{"formula": "MoO₂(CH₃)Cl(ads) → MoO₂Cl(ads) + CH₃(ads) on Mo(111)", "xc": "rev-vdW-DF2", "remark": "this method puts whole depositions too far uphill", "energy change of the surface reaction, each species adsorbed on its own [eV]": -0.33}
{"formula": "dissociation of adsorbed CH₃CH(CH₃)CH₂C(CH₃)CH₃ into adsorbed CH₃CH(CH₃)CHC(CH₃)CH₃ and H on Ru(0001)", "xc": "RPBE//rev-vdW-DF2", "remark": "not checked against measurements", "energy change of the surface reaction, each species adsorbed on its own [eV]": -0.40}
{"formula": "α-cristobalite SiO₂(101) with 4.9 single Si-OH groups per nm²", "case": "reaction O-SiCl3* + NH3 → O-SiCl2(NH2)* + HCl (co-reactant's ligand exchange; following O-H* + SiCl4 → O-SiCl3* + HCl; the grafted Si is bonded to one O of the surface), slab model with a 1.63 nm² lateral cell", "xc": "rev-vdW-DF2//r2SCAN+rVV10", "remark": "not checked against measurements", "E(separated products) − E(separated reactants) [eV]": 0.03, "overall reaction energy at the best site found, separated reactants to separated products [eV]": -0.06, "product-complex energy relative to the separated reactants (products adsorbed, not yet desorbed) [eV]": -0.46, "ΔE_des of the gaseous product [eV]": 0.50}